DFT results

Calculations on Ga5NSr6 in R-3c, no. 167 with DFT-PBEsol yield a density of states N(E) averaged over approximately EF ± 0.4 eV of 0.425 states/eV per atom.
Calculations on the (11-20) surface of IrRh2CoAl4 in R-3m (4.2 Å film) with DFT-PBEsol yield a work function of 4.88 eV.
With r2SCAN+D3(BJ), we obtain for the (001) surface of YBiO4 in P2/c (10.9 Å film) an E_vac − E_CBM of 6.12 eV.
With DFT (r2SCAN), we obtain for the (010) surface of lanthanum indate in P2_1/m, no. 11 (6.1 Å film) a theoretical E_gap of 2.92 eV.